Calculated properties

| Crystal | Space group | System | Theory | Remark | Result |
|---|---|---|---|---|---|
| Ca2Zn3Ge(110) slab | Pmc21 | 11.4 Å thick film | PBEsol | - | avg. NN distance rNN 2.679 Å; film thickness measured between the outermost atomic centers 10.31 Å; minimum distance between any two atoms 2.426 Å |
| Mn3CrGa2 | Amm2 | - | MACE-MPA-0 (machine-learned potential) | - | GH 82.84 GPa; polycrystalline Young's modulus (Hill) 202.2 GPa; frequency of the highest optical mode at Γ in the computed cell 256.5 1/cm; ΔE_mix vs. I4/mmm Mn2Ga and I4/mmm Cr2Ga -8.804 meV per atom; Poisson's ratio (Hill) 0.220; longitudinal sound speed in the polycrystalline material 5.399 km s⁻¹ |
| La2Cr2CSi2 | I4/mmm | (100) surface, 9.9 Å film | r2SCAN | - | workfunction 3.02 eV |
| Y2Pt3CuGe4 | P-4m2 | neutral vacant yttrium site, cell size N_atoms = 30 | LDA | - | near-Fermi-level density of states (DOS, window half-width ≈ 0.4 eV) 0.469 states/eV per atom |
| RbNaZnS2 | C2/c | Ag substituting for Zn, 1 in 6 | r2SCAN | - | M_tot per cell 1 Bohr magnetons; maximum local spin moment 0.209 Bohr magnetons |
| Sn4CdHgSe2Te4 | C2 | - | OFR2 | doubtful: it includes the strain energy of another functional's geometry | E_f -0.28 eV/atom |
| ZrTi2C3(110) slab | I4/mmm | 8.9 Å thick film | LDA | doubtful: it includes the strain energy of another functional's geometry | surface energy 1.87 J m-2 |
| CaZnTeO5 | C2/c | Ga substituting for Zn, 1 in 4 | r2SCAN | - | substitution energy 0.11 eV |
| WMoS2Se2 | P3m1 | antimony on the selenium site (next to 3 W), dopant: Sb, 25% | GFN1-xTB (tight binding) | doubtful: it relaxed to a cell whose proportions differ from the given one's by over 8% | theoretical occupied-unoccupied gap 0.000 eV |
| BaSrV4Mo2O16 | C2/m | - | r2SCAN | doubtful: the cell and its end members may not have kept one structure | ΔE_mix vs. P-3m1 BaV2MoO8 and P-3m1 SrV2MoO8 1.072 meV per atom |
| Sc3PtNi2 | P4/mmm | - | LDA | - | near-Fermi-level density of states (DOS, window half-width ≈ 0.4 eV) 0.679 states/eV per atom |
| Ga8RhSe7 | C2/m | close pair | PET-OMat-S (machine-learned potential) | doubtful: it includes the strain energy of another functional's geometry | pairwise interaction energy ΔE_int (positive = repulsive) -1.140 eV |
| Ga8TeSe5S2 | Pm | neutral vacant gallium site (site 5 of 8), cell size N_atoms = 32 | HSE06+D3(BJ) | - | theoretical maximum bandgap in the neighbourhood of the Fermi energy 1.523 eV; theoretical occupied-unoccupied gap 0.000 eV |
| PNF2 | Cmc21 | germanium on the phosphorus site, site fraction 1/8 | r2SCAN+D3(BJ) | - | M_tot per cell 1 Bohr magnetons; maximum local spin moment 0.538 Bohr magnetons |
| TiTaCN | R3m | - | HSE06 | doubtful: it includes the strain energy of another functional's geometry | E_f -1.22 eV/atom |
| Hf2PdCu2 | P4/mbm | - | SevenNet-l3i5 (machine-learned potential) | doubtful: it relaxed to a cell whose proportions differ from the given one's by over 8% | GH 38.50 GPa; polycrystalline Young's modulus (Hill) 106.9 GPa; single-crystal elastic constant C11 202.6 GPa; single-crystal elastic constant C12 143.5 GPa; single-crystal elastic constant C13 142.7 GPa; single-crystal elastic constant C33 179.6 GPa |
| AuAsO4(100) slab | I-4 | 12.1 Å thick film | HSEsol+SOC | doubtful: it includes the strain energy of another functional's geometry | surface energy 0.41 J m-2 |
| Ta3Se4(0001) slab | P63/m | 8.5 Å thick film | HSE06 | doubtful: it includes the strain energy of another functional's geometry | surface energy 1.10 J m-2 |
| ZrPbO4(110) slab | I41md | 7.4 Å thick film | PBEsol | - | surface energy 1.05 J m-2 |
| Ga2AlP2As | Pmm2 | neutral Al vacancy (next to 2 As and 2 P), 24-atom cell | PBEsol | - | mean radial displacement of the defect's first coordination shell (positive outward) -0.153 Å; maximum change in position of a host atom 0.253 Å |
| Hf2Ti3Rh | R-3m | - | r2SCAN | - | near-Fermi-level density of states (DOS, window half-width ≈ 0.4 eV) 1.202 states/eV per atom |
| La2AgZn | Pm | - | HSE06 | - | theoretical VBM–CBM gap 0.00 eV |
| Ta2Nb3CN4 | P-6m2 | boron on the nitrogen site (next to 3 Nb and 3 Ta), site fraction 1/16 | HSE06 | - | substitution energy 3.66 eV |
| H3SBr | R3m | - | HSE06+D3 | - | GH 7.25 GPa; polycrystalline Young's modulus (Hill) 18.24 GPa; single-crystal elastic constant C11 33.94 GPa; single-crystal elastic constant C12 11.74 GPa; single-crystal elastic constant C13 10.78 GPa; single-crystal elastic constant C33 9.32 GPa |
| In4GaAs3Sb2(010) slab | Cm | 6.6 Å thick film | PBEsol | - | surface energy 0.51 J m-2 |
| Mg4Pt2PdAg | R-3m | - | HSE06 | - | near-Fermi-level density of states (DOS, window half-width ≈ 0.4 eV) 0.285 states/eV per atom |
| LiUFe4P4 | Cmmm | sulfur on the phosphorus site (site 1 of 2), dopant: S, 8.33% | PBEsol | - | near-Fermi-level density of states (DOS, window half-width ≈ 0.4 eV) 0.897 states/eV per atom |
| TiPd3(100) slab | I4/mmm | 7.7 Å thick film | LDA | - | theoretical VBM–CBM gap 0.00 eV |
| TiPdZn2(110) slab | F-43m | 4.3 Å thick film | r2SCAN+SOC | - | workfunction 4.41 eV |
| HfMnIrRh | F-43m | - | PBEsol | - | lattice constant a 6.262 Å; density 14.29 g/cm³; avg. NN distance rNN 2.712 Å; minimum distance between any two atoms 2.712 Å |
| johannsenite (CaMnSi2O6) | - | gallium on the silicon site, site fraction 1/8 | PBE0 | not the ground state | theoretical maximum bandgap in the neighbourhood of the Fermi energy 2.484 eV; theoretical occupied-unoccupied gap 1.047 eV; M_tot per cell 19 Bohr magnetons; maximum local spin moment 4.407 Bohr magnetons |
| Ti3In | Pm-3n | - | PBEsol+DMFT | - | maximum long-time d-shell magnetic moment in the paramagnetic phase 0.285 Bohr magnetons; maximum instantaneous local moment of a d shell 1.687 Bohr magnetons |